{"formula": "In3NPSb", "sg": "Cm", "case": "neutral Sb vacancy (site 2 of 2), 36-atom cell, from the pure elements", "xc": "r2SCAN", "formation energy [eV]": 0.73}
{"formula": "Si₅Sn₃Y₄", "sg": "C2", "xc": "PBEsol", "average volume per atom [A^3/atom]": 22.3}
{"formula": "KO₃Ru", "sg": "R3̄m", "case": "(101̄1) facet, 4.5 Å thin film", "xc": "AM05", "remark": "doubtful: it includes the strain energy of another functional's geometry", "surface energy γ [J m⁻²]": 0.47}
{"formula": "PtS₂ (platinum(IV) sulfide)", "sg": "Fd3̄m", "xc": "HISS+SOC", "calculated minimum direct band gap [eV]": 2.682}
{"formula": "Al₄Ge₂RhY", "sg": "R3̄m", "case": "(112̄0) facet, 10.2 Å thin film", "xc": "r2SCAN", "surface energy γ [J m⁻²]": 1.36}
{"formula": "C₂N₄Si", "sg": "Pn3̄m", "case": "point defect Ni_C, site fraction 1/16", "xc": "HSE06", "calculated largest spacing between adjacent energy levels near the Fermi level [eV]": 3.233, "calculated E_LUMO − E_HOMO [eV]": 2.356}
{"formula": "NbRh₃Ti₂", "sg": "P4/mmm", "case": "(110) facet, 8.2 Å thin film", "xc": "r2SCAN+SOC", "DOS near EF (about ±0.2 eV) [states/eV per atom]": 0.797}
{"formula": "OSSi", "sg": "I2₁2₁2₁", "xc": "HSE06", "mean separation ⟨d⟩ between oxygen and its 2 closest neighbors [Å]": 1.632}
{"formula": "BiPdSe", "sg": "P3m1", "case": "neutral point defect Nᵢ, 27-atom supercell, referenced to the pure elements", "xc": "r2SCAN", "formation energy [eV]": 1.93}
{"formula": "LaNiGe3", "sg": "I4mm", "case": "(100) surface, 6.6 Å film", "xc": "LDA", "DOS near EF (about ±0.2 eV) [states/eV per atom]": 0.541}
{"formula": "Al₂Au₂BaMg", "sg": "P3̄m1", "case": "point defect La_Ba, site fraction 1/9", "xc": "r2SCAN", "length of lattice vector a [Å]": 4.498, "unit cell dimension c [Å]": 7.834, "mean dopant–neighbour distance over the 14 closest atoms [Å]": 3.590, "relative change in volume per atom [%]": -1.302}
{"formula": "V3Ru2Fe2", "sg": "R-3m", "case": "(0001) surface, 5.9 Å film", "xc": "PBEsol", "remark": "doubtful", "total magnetic moment per atom [μ_B/atom]": 0.29}
{"formula": "Ti2Rh", "sg": "I4/mmm", "case": "Ta substituting for Rh, 1 in 9", "xc": "PBEsol", "ΔE_sub [eV]": 2.46}
{"formula": "HfMoO₅", "sg": "Pm", "xc": "r2SCAN", "formation enthalpy [eV atom⁻¹]": -2.73}
{"formula": "PdSi₃Sr", "sg": "I4mm", "case": "point defect Ge_Si (5-fold site), site fraction 1/27", "xc": "r2SCAN", "DOS near EF (about ±0.4 eV) [states/eV per atom]": 0.313}
{"formula": "T′-lanthanum copper oxide", "sg": "I4/mmm", "case": "point defect Ca_Cu, site fraction 1/5", "xc": "HSE06", "remark": "doubtful: a missing or small moment may come from starting with too little spin, or none", "DOS near EF (about ±0.4 eV) [states/eV per atom]": 0.051}
{"formula": "BaCoSi", "sg": "P4/nmm", "xc": "r2SCAN", "DOS near EF (about ±0.2 eV) [states/eV per atom]": 0.491, "spin polarization near the Fermi level [%]": -35.31, "largest on-site spin moment [μ_B]": 0.048}
{"formula": "GeS₂ (germanium(IV) sulfide)", "sg": "Fdd2", "case": "(100) facet, 11.9 Å thin film", "xc": "PBEsol", "remark": "doubtful: the cells may differ in a second way, such as a distortion that only some of them made, so their differences needn't come from the stated change", "EA [eV]": 4.46}
{"formula": "HfRuPtSi2", "sg": "I-4m2", "xc": "PET-OMat-S (machine-learned potential)", "elastic stiffness constant C44 [GPa]": 68.30, "ν_VRH": 0.314, "longitudinal acoustic velocity (polycrystalline average) [km/s]": 5.238, "polycrystalline transverse sound velocity [km/s]": 2.727, "elastic Debye temperature θD [K]": 363.1}
{"formula": "SnGeO4", "sg": "C2/m", "case": "(001) surface, 7.4 Å film", "xc": "PBEsol", "calculated electronic band gap [eV]": 2.42}
{"formula": "Ni3B", "sg": "Cmcm", "case": "(100) surface, 4.1 Å film", "xc": "LDA", "remark": "doubtful: it includes the strain energy of another functional's geometry", "surface energy γ [J m⁻²]": 3.21}
{"formula": "Ag₂Au₆Sn", "sg": "Imm2", "xc": "r2SCAN", "average volume per atom [A^3/atom]": 18.1}
{"formula": "S₄SnTe", "sg": "Pmn2₁", "case": "point defect In_Te, site fraction 1/4", "xc": "SevenNet-0+D3(BJ) (machine-learned potential)", "ΔE_sub [eV]": -1.62}
{"formula": "MnMoO₆Te", "case": "freestanding sheet", "xc": "PBEsol", "EA [eV]": 4.88}